Si-O bond breaking by H2O2(aq), without O-O scission, in SiO2 modeled as a SiF3-OSiH3 cluster, 3 additional explicit H₂O, etchant at 1 mol L⁻¹, alternative pathway (associative) rather than the lowest found by LC-ωPBE-D3(BJ)/SMD//B3LYP-D4 (remark: this method missed its lab check) → ΔG‡ at 25 °C (maximum rise in G from the reactants or any prior minimum) 64.3 kJ mol⁻¹
β-Si3N4(0001) with 6.0 NH2 and 6.0 NH per nm², gain peak (mostly the N-H stretch of hydrogen-bonded NH bonded to two Si; the higher in wavenumber of 2 such) in the infrared difference spectrum (after less before, reacting groups only, field normal to the surface, 20 cm-1 line width) of the step N-H* + SiCl4 → N-SiCl3* + HCl, 1.5 nm² cell by r2SCAN+rVV10 (remark: such values missed their lab check in r2SCAN+rVV10; the product may have lower forms) → ω_harm 3288 1/cm
Mg3CdTe4 (space group P-43m), Ni on Mg's site, an ordered alloy by DD-RSH-CAM → nearest-neighbour distance d_NN of Ni (neighbour: Te), charge 0 2.70 angstrom, magnitude of the Ni displacement from its lattice site for defect charge 0 0.10 angstrom, nearest-neighbour distance d_NN of Ni (neighbour: Te), charge -1 2.66 angstrom, magnitude of the Ni displacement from its lattice site for defect charge -1 0.02 angstrom
Nb substituted at the Ta position in non-crystalline Ru37Ta37N26, site-averaged by r²SCAN (remark: not checked against measurements; a learned potential made the glass; only 2 sites gave a value; sites were chosen for an easy hop of the host's atom) → dopant–vacancy pair binding energy, adjacent Ta vacancy, positive if attractive -0.06 eV, ΔE‡ for the hop into a neighboring Ta vacancy 1.41 eV, E_a(vacancy hop) − E_a(Ta self-hop), from barrier difference minus vacancy binding -0.03 eV
α-gallium(III) nitride, Fe_Ga-In_Ga, charge +1, spin 2, about Cs symmetry, nucleus: Fe with 4 N at 1.89 to 1.94 Å, part of the defect and with the most spin by r2SCAN on HSE06 geometries (remark: transition-metal guests' couplings missed their lab check; the orbital term is left out, and may be large) → ⁵⁷Fe Fermi contact coupling -10.5 MHz, anisotropic ⁵⁷Fe hyperfine coupling constant b (A∥ = a + 2b) 1.17 MHz
Na-In co-doped wurtzite ZnO with 16.7% Na and 16.7% In on the cation sites, stress-free, one Zn32Na8In8O48 SQS, most favourable unconstrained ferroelectric reversal path identified in a cell of 48 f.u. by r2SCAN+rVV10 → transition-state cell volume normalised by the number of cation sites 24.38 Å^3, (c/a)_TS 1.290, calculated E_gap (at the transition state) 0.69 eV
H_i near Al2O3/In-terminated InP(001), 9.1 Å into the InP from interface 1, the upper cation-terminated (001) face of InP against Al2O3, bonded to 1 P at charge +1, bonded to 1 In at charge -1 by HISS (remark: one site in one model; a metastable level in HSE06; its depth differs with its charge; the same calculation in HSE06 missed its lab check) → thermodynamic charge transition level ε(0/-1) referenced to the InP valence band maximum 1.17 eV
C substituting for Si at the tetragonal MoSi2(110)/Ta-terminated WC-type TaN(0001) coincidence interface, solute coverage 1 atom per 0.71 nm², 4:9 coincidence cell, 0.1° rotation, TaN strained 2.8% and 2.5% by RPBE (remark: not checked against measurements; an idealized interface, with no sites tried inside the TaN; the solute relaxes over 1 Å off that site) → min E_seg vs. substitutional solute in bulk MoSi2 (E_seg < 0: segregation favored) -2.38 eV
polar o-Hf0.5Zr0.5O2 co-doped on the cation sublattice with Y (12.5%) and W (6.25%), unstressed, one Hf13Zr13Y4W2O64 SQS, uniform polarization inversion, polar → tetragonal → reversed polar by PBEsol (remark: the same calculation in r2SCAN+rVV10 missed its lab check; real films switch at far lower fields) → E_c,int from the path's maximum slope, forward direction 11.7 MV/cm, ideal coercive field from the steepest point of the switching energy profile, backward 8.6 MV/cm
COOH* dissociation to CO2* + H* on the RuAl(110) surface exposing both Al and Ru by harmonic transition-state theory on RPBE//rev-vdW-DF2 → 200 °C forward rate constant, log10(k/s⁻¹) 4.7, 300 °C forward rate constant, log10(k/s⁻¹) 6.2, 400 °C forward rate constant, log10(k/s⁻¹) 7.3, 300 °C reverse rate constant per site at unit coverages, log10(k/s⁻¹) 3.4
2H-tungsten diselenide (space group P63/mmc), Re_W-H_i, 2H polytype, at the measured lattice, charge +1, C2v symmetry, local vibrational mode: the 2nd highest of 3 by RPBE → harmonic mode frequency ω (72-site supercell, Brillouin zone sampled at one point) 1035 1/cm
clean (110) surface of InP, etch step *PH2 + *PH → *P + PH3(g) (PH3 forming from PH2 and a neighbouring PH; once the site has reacted with 3 HF), 1.47 nm² surface cell by ωB97M-V//r2SCAN+rVV10 (remark: not checked against measurements; a better way to the gas may need less; the reference surface relaxed to a lower form) → reaction energy of the product desorption step 1.19 eV
ZnTe (space group F-43m), Sb on Zn's site, charge +1, no free-carrier scattering, 1e20 defects/cm³ by HSE06 (partly with r2SCAN force constants) + T-matrix and Boltzmann transport (remark: the same calculation in r2SCAN missed its lab check on dopants that give free carriers; from a small supercell, whose images affect the defect strongly) → average defect scattering rate of 0.5 THz phonons from mass contrast alone 0.021 ns⁻¹, average defect scattering rate of 1 THz phonons from mass contrast alone 0.82 ns⁻¹, average defect scattering rate of 1.5 THz phonons from mass contrast alone 14 ns⁻¹, average defect scattering rate of 2 THz phonons from mass contrast alone 9.0 ns⁻¹
a single Hf adatom at an A step (with a square microfacet) of Ir(111) by r2SCAN+rVV10 → distance to the nearest Ir atom at the step's foot 2.57 angstrom, Bader partial charge at the base of the step 1.67 e, absolute value of the Hirshfeld magnetic moment at the step's foot 0.00 μB
GaAs(110), with one OH on each top Ga and one H on each top As, reaction O-H* + TiCl4 → O-TiCl3* + HCl (first ligand exchange), 1.35 nm² cell by r2SCAN+rVV10 → interatomic distance of the newly created Ti-O bond in the reaction product 1.71 angstrom
disilicon dinitride oxide (space group Cmc21), B_Si-O_N, charge -1, spin 1/2, about C1 symmetry, nucleus: B with 1 O at 1.44 Å, 2 N at 1.54 Å and 1 Si at 2.27 Å, part of the defect and with the most spin by PBEsol on HSE06 geometries (remark: this charge is never the stable one) → isotropic component of the boron-11 hyperfine interaction 108 MHz, A_dip(¹¹B) (A∥ = A_iso + 2A_dip) 30.7 MHz, ¹¹B quadrupolar coupling constant C_Q -0.30 MHz, spin density integrated over the atom's Voronoi cell 0.457 electrons
the reaction cyclo[CH(CH3)CH2CH2CH2CH2]* → cyclo[C(CH3)CH2CH2CH2CH2]* + H* on Si-terminated ZrSi2(021) (axes c < a < b) by optB88-vdW//rev-vdW-DF2 (remark: not checked against measurements) → ΔE_rxn (species adsorbed separately) -0.37 eV
amorphous In-Ga-O with In:Ga = 2:1, hydroxyl's O at interstitial H (charge -1; with two electrons trapped on metals) by r2SCAN ΔSCF (remark: a learned potential made the glass; without the cell's charged background, about 0.2 eV higher per unit of positive charge; most sites may ionize in a larger cell; some sites aren't minima in HSE06; some sites include a lasting rearrangement of the glass; most sites are probably less stable than at charge +1) → O 1s core-level binding energy shift relative to the O average in the defect-free film, averaged over the 4 sites bonded to 1 In and 1 Ga 1.30 eV
HCl/m-WO3(001) at a coverage of 2.8 HCl per nm², starting from the clean surface, removal of one surface atom as WO2Cl2(g), 1.08 nm² surface cell by r2SCAN+rVV10 (remark: not checked against measurements; an upper bound) → removal energy at the easiest site found, with any ligands taken from the surface 4.18 eV
elementary step Si2Cl6* → SiCl2SiCl3* + Cl* on the Si termination of NbSi2(10-12) at 5.2 nm⁻² Br precoverage, surface cell area 1.53 nm² by harmonic transition-state theory on rev-vdW-DF2 (remark: this method missed its lab check on clean surfaces' barriers; the surface itself rearranges; DFT didn't follow the whole path; may be too fast, as any rise to the separated fragments isn't counted) → 200 °C forward rate constant, log10(k/s⁻¹) 2.1, 300 °C forward rate constant, log10(k/s⁻¹) 3.8, 400 °C forward rate constant, log10(k/s⁻¹) 5.0
adsorbed Cl atom on suspended monolayer WS2 (2H phase) under 2% biaxial compression by r2SCAN+rVV10 + spin-orbit coupling (remark: such values missed their lab check) → (+1/0) defect level above the top of the valence band -0.30 eV, (+1/0) defect level below the bottom of the conduction band 2.06 eV, CTL (+1/0) w.r.t. vacuum -5.95 eV, (0/-1) defect level above the top of the valence band 0.82 eV, (0/-1) defect level below the bottom of the conduction band 0.95 eV, CTL (0/-1) w.r.t. vacuum -4.84 eV
single O atom inserted into amorphous W2N, one model cell, minimum-energy site, neighbouring W atoms at 2.08, 2.22, 2.30, 2.37 and 2.46 Å by r²SCAN (remark: a most stable site has a host atom moved to another place, and a lower one may have been missed; a learned potential made the glass) → AIM charge of O -1.22 e, approx. partial volume V_O 1.9 Å^3, maximum host-atom displacement d_max (found for nitrogen) 3.60 angstrom
Mg at the Σ11 (113)[1-10] STGB in fcc Al, dopant on Al site, 2.52 dopant atoms/nm² by LAK + Landauer transport (remark: the same calculation in r2SCAN missed its lab check on pure metals' clean boundaries; may not be converged) → ΔRA relative to the clean boundary 0.038 fΩ m², AR 0.398 fΩ m², mean electron reflection probability 36.0 %, G/A (Landauer) 0.9033 ×10¹⁵ S/m²
amorphous Ga-Zn oxide (Ga:Zn = 1:5), Zn atom (bonded to 4 O; to 5 O without the defect; 2.54 Å from the defect) at an O vacancy (charge +2; the missing O was bonded to 4 Zn; nearest metals Zn at 2.1 Å, Zn at 2.4 Å, Zn at 2.5 Å, Zn at 2.5 Å and Zn at 3.0 Å) by LAK on r2SCAN geometries (remark: such values missed their lab check; a learned potential made the glass) → ⁶⁷Zn NQCC (C_Q) -7.9 MHz